Computed values

When an oxygen divacancy in polar orthorhombic HfO2 (space group Pca21, No. 29) (charge +1, spin 1/2, on the O site with 3 Hf at a mean 2.10 Å and the O site with 4 Hf at a mean 2.18 Å, about C1 symmetry) is calculated with PBEsol on HSE06 geometries (remark: the electron may be partly the host's own), the total spin population on the Hf atoms is 0.68 electrons and the total spin population on the O atoms is 0.32 electrons.
We ran RPBE + Boltzmann transport on Al1 Mg1 Si1 (space group Pnma, No. 62) (remark: the same calculation in r2SCAN missed its lab check) and found that its electron mean free path in the a direction at 295 K, as the ρλ product over the electron-phonon resistivity is 10.1 nm, its electron mean free path λ along b at 295 K, from the ρλ product and the phonon-limited resistivity is 11.6 nm, its phonon-limited electron mean free path at 295 K along the c axis, calculated as ρλ divided by the phonon-limited resistivity is 11.2 nm, its a-axis electron mean free path at 295 K (current-weighted average) is 11.0 nm, its λ_e along b (current-weighted, T = 295 K) is 12.3 nm and its current-weighted electron MFP along c at 295 K is 12.3 nm.
When the gas-phase DEA channel Ru(CO)(N2) + e⁻ → Ru(N2)⁻ + CO is calculated with r²SCAN-D4//ωB97X-D3(BJ) (remark: not checked against measurements), the thermochemical threshold at 0 K is 1.39 eV.
When the reaction AlH(N(CH3)3)* → AlH* + N(CH3)3* on Al-terminated γ-TiAl(110) is calculated with optB88-vdW//rev-vdW-DF2 (remark: this method puts whole depositions too far uphill), the reaction energy relative to isolated adsorbed species, without coadsorbate interactions is -0.27 eV.
We ran ωB97M-V/SMD//B3LYP-D4 with no outer waters on [HfCl3(OH)(H2O)2] in water (octahedral, singlet) and found that its lowest Hf–Cl Wiberg bond index is 0.74, its max. WBI(Hf–Cl) is 0.83, its bond order between hafnium and coordinated OH⁻ from Wiberg analysis is 1.09, its WBI_min(Hf–OH2) is 0.32 and its WBI_max(Hf–OH₂) is 0.34.
When (dimethylamino)dimethyl(3,3,3-trifluoropropyl)silane adsorbed on clean (0001) surface of ruthenium (1.01 nm² cell) is calculated with r²SCAN+rVV10, the molecular E_ads, negative for exothermic adsorption is -1.64 eV.
We ran DD-PBE0 on HSE06 geometries on an antimony substitutional on zinc in wurtzite ZnO (space group P63mc, No. 186) (charge +2, spin 1/2, about C3v symmetry, nucleus: Sb with 4 O at 1.99 Å, part of the defect and with the most spin) (remark: this charge is never the stable one; the isotropic part lacks core polarization) and found that its ¹²¹Sb Fermi contact hyperfine constant is 10687 MHz and its axial hyperfine parameter b of ¹²¹Sb (A∥ = A_iso + 2b) is 6.70 MHz.
We ran r²SCAN+rVV10 on the band of the Ru-C stretch of CH bonded to two C and Ru (the higher in wavenumber of 2 such; one mode per cell) at the reacting site after the step Si-H* + RuCp2 → Si-Ru(C5H5)* + CpH on 2×1-reconstructed (100) face of silicon with one hydrogen atom chemisorbed on every dimer atom (1.2 nm² cell) (remark: not checked against measurements; this method's intensities are noisy on Si and Ge, and weak ones by twofold or more; the product may have lower forms) and found that its per-cell infrared absorption intensity for light polarized normal to the surface is 0.0 km/mol.
When an O atom (bonded to 2 In, 1 Ga and 1 Zn; 3.52 Å from the defect) at interstitial H (charge +1; as a hydroxyl; nearest metals Ga at 2.4 Å, Zn at 2.4 Å, In at 3.1 Å, Ga at 3.3 Å and Ga at 3.3 Å) in low-density a-InGaZnO4 model with ρ = 5.24 g·cm⁻³ is calculated with r2SCAN (remark: such values missed their lab check; a learned potential made the glass), the ¹⁷O NMR quadrupolar coupling parameter C_Q is 2.78 MHz and the EFG tensor asymmetry is 0.52.
When the P-doped Σ5 (001) twist grain boundary of fcc Ir (substituting for Ir, 2.71 solute atoms per nm²) is calculated with LAK + Landauer transport (remark: the same calculation in r2SCAN missed its lab check on pure metals' clean boundaries; the solute changed the boundary's structure; may not be converged), the ΔRA relative to the clean boundary is 0.231 fΩ m², the specific resistance is 0.855 fΩ m², the mean reflection coefficient for electrons is 63.0 % and the Landauer–Büttiker conductance per unit area is 0.7371 ×10¹⁵ S/m².
When an O atom (neighbours Zn at 2.00 Å (which has 4 O), Zn at 2.03 Å (4 O), In at 2.08 Å (4 O), In at 2.20 Å (5 O); 2.93 Å from the defect) at an O vacancy (charge 0; the missing O was bonded to 2 In and 2 Zn; nearest metals Zn at 1.8 Å, In at 1.9 Å, Zn at 2.2 Å, In at 2.5 Å and In at 2.9 Å) in amorphous phase of In-Ga-Zn-O with 2:1:2 cation stoichiometry is calculated with r2SCAN (remark: not checked against measurements; a learned potential made the glass; it may ionize in a larger cell; with the core hole its sign may differ), the initial-state ΔBE(O 1s) vs. the O mean in the defect-free film is 0.71 eV and the O 1s binding energy shift without final-state effects, relative to the same atom in the absence of the defect is 0.40 eV.
When the gas-phase reaction Si(nBu)Cl3 → SiHCl3 + C4H8 (C4H8: 1-butene) is calculated with transition-state theory on CCSD(T)//PBE0-D3(BJ) (remark: not checked against measurements), the log10 of the high-pressure-limit unimolecular rate constant k∞ in s⁻¹ at 200 °C is -22.9, the log10 of the high-pressure-limit unimolecular rate constant k∞ in s⁻¹ at 300 °C is -16.6 and the log10 of the high-pressure-limit unimolecular rate constant k∞ in s⁻¹ at 400 °C is -12.1.
We ran BEEF-vdW on rescaled rev-vdW-DF2 geometries on Mg_Si in NiSi(111) (Ni/Si-terminated, site depth 2.5 Å) (axes b < a < c) (remark: the same calculation in rev-vdW-DF2 missed its lab check on pure metals) and found that its Mg-for-Si substitution energy vs. solid magnesium and silicon is 0.60 eV and its energy of segregation from the corresponding site 4.9 Å deep to this site (negative if favorable) is 0.04 eV.
When breakdown of P2 already adsorbed on mixed aluminum/scandium-terminated Al3Sc(111) into 2 adsorbed phosphorus atoms is calculated with rev-vdW-DF2 (remark: this method missed its lab check), the activation barrier relative to the adsorbed reactant is 0.43 eV.
We ran PBEsol on pseudomorphic V on Cu(110) (remark: the same calculation in r2SCAN+rVV10 missed its lab check on wetting; the program warned about an electronic state) and found that its binding energy per atom of the first monolayer relative to free atoms (positive = bound) is 4.86 eV.
When the gas-phase reaction Li(OiPr) → Li(OH) + propene is calculated with transition-state theory on ωB97M-V//PBE0-D3(BJ) (remark: not checked against measurements), the log10 of the high-pressure-limit unimolecular rate constant k∞ in s⁻¹ at 200 °C is -13.6, the log10 of the high-pressure-limit unimolecular rate constant k∞ in s⁻¹ at 300 °C is -8.9 and the log10 of the high-pressure-limit unimolecular rate constant k∞ in s⁻¹ at 400 °C is -5.5.